DFT results

- RuNiAl2 in P4/mmm: DFT (r2SCAN) D_calc 7.051 g/cc, mean nearest-neighbour distance 2.539 Å, unit-cell edge length a 2.978 Å, length of lattice vector c 5.674 Å, average nearest-neighbor distance at the 8-coordinate Ru site 2.539 Å
- MoSbO5 in C2/c, at p = 4 GPa: DFT (r2SCAN) D_calc 5.964 g/cc, mean nearest-neighbour distance 1.914 Å, average nearest-neighbor distance at the 4-coordinate Sb site 1.975 Å
- LaTaSbO6 in P312: DFT (PBEsol) D_calc 6.889 g/cc, mean nearest-neighbour distance 2.066 Å, unit-cell edge length a 5.445 Å, length of lattice vector c 5.048 Å, average nearest-neighbor distance at the 6-coordinate Ta site 2.006 Å
- Pb3TeSeI2 in Cm: hybrid DFT (HSE06) D_calc 6.498 g/cc, mean nearest-neighbour distance 3.064 Å, unit-cell edge length a 14.94 Å, b 4.515 Å, length of lattice vector c 8.322 Å, conventional unit cell angle β 99.96 deg